Simulation summary

| Crystal | Space group | Functional | Remark | Result | expt. |
|---|---|---|---|---|---|
| Cd2Co3O8 | C2/m | r2SCAN | the magnetic order is undecided | largest site-resolved magnetic moment 0.75 μB; magnetisation μ0M 0.00 T; energy of the lowest non-ferromagnetic order relative to the ferromagnetic state -1 meV per magnetic atom | - |
| rhodochrosite (manganese carbonate) | - | r2SCAN+U | - | largest site-resolved magnetic moment 4.31 μB; magnetisation μ0M 0.00 T; energy of the lowest non-ferromagnetic order relative to the ferromagnetic state -11 meV per magnetic atom | ordered moment 5 μB (calcite, for Mn) |
| monoclinic Fe₅Ti₃P₄ | No. 6 | r2SCAN | - | largest site-resolved magnetic moment 2.75 μB; magnetisation μ0M 0.00 T; magnitude of the spin polarization at the Fermi level 0.00 %; energy of the lowest non-ferromagnetic order relative to the ferromagnetic state -26 meV per magnetic atom | - |
| monoclinic Mn₁₃Ge₂ | No. 12 | r2SCAN | - | largest site-resolved magnetic moment 3.77 μB; magnetisation μ0M 0.00 T; magnitude of the spin polarization at the Fermi level 0.00 %; energy of the lowest non-ferromagnetic order relative to the ferromagnetic state -170 meV per magnetic atom | - |
| orthorhombic Cr₂BaO₆ | No. 63 | r2SCAN+U | the magnetic order is undecided | largest site-resolved magnetic moment 0.85 μB; magnetisation μ0M 0.00 T; energy of the lowest non-ferromagnetic order relative to the ferromagnetic state 0.0 meV per magnetic atom | - |
| hexagonal GaTi₄N₂ | No. 194 | r2SCAN | the magnetic order is undecided | largest site-resolved magnetic moment 0.21 μB; magnetisation μ0M 0.00 T; magnitude of the spin polarization at the Fermi level 0.00 %; energy of the lowest non-ferromagnetic order relative to the ferromagnetic state -2 meV per magnetic atom | - |
| monoclinic manganese(II) arsenate | No. 14 | r2SCAN+U | the magnetic order is undecided | largest site-resolved magnetic moment 4.25 μB; magnetisation μ0M 0.34 T; energy of the lowest non-ferromagnetic order relative to the ferromagnetic state -9 meV per magnetic atom | - |
| tetragonal Co₂KN₂ | No. 140 | r2SCAN+rVV10 | - | largest site-resolved magnetic moment 1.05 μB; magnetisation μ0M 0.00 T; magnitude of the spin polarization at the Fermi level 0.00 % | - |